Na3Y2NpS6 (space group C2/m)
functional: r²SCAN
⟨V_Bader⟩(Na): 9.4 Å3
⟨V_Bader⟩(Y): 14.5 Å3
⟨V_Bader⟩(Np): 20.7 Å3
⟨V_Bader⟩(S): 33.4 Å3

Ba2InNbO6 (space group P4/mmm, tetragonal)
functional: r²SCAN
⟨V_Bader⟩(Ba): 22.2 Å3
⟨V_Bader⟩(In): 10.8 Å3
⟨V_Bader⟩(Nb): 9.2 Å3
⟨V_Bader⟩(O): 13.4 Å3

CoBiSb (space group Pmn21)
functional: r²SCAN
⟨V_Bader⟩(Co): 13.8 Å3
⟨V_Bader⟩(Bi): 26.0 Å3
⟨V_Bader⟩(Sb): 24.6 Å3

NbW8 (space group I4/mmm, tetragonal)
functional: r²SCAN
⟨V_Bader⟩(Nb): 13.5 Å3
⟨V_Bader⟩(W): 16.4 Å3